Simulation summary

Formula, Symmetry, Case, Theory, Film's refractive index n at 193 nm, Film's extinction coefficient k at 193 nm
ordered In0.75Al0.25As, P-43m, "gap: HSE06, wavelength: 193, period: 100, width: 30, height: 300", "r2SCAN+rVV10 with the gap of HSE06, with independent particles", 1.58, 2.61
chalcopyrite MgSiP2, I-42d, "gap: G0W0, wavelength: 193, period: 100, width: 30, height: 150", "r2SCAN with the gap of G0W0 from r2SCAN, with independent particles", 2.39, 2.64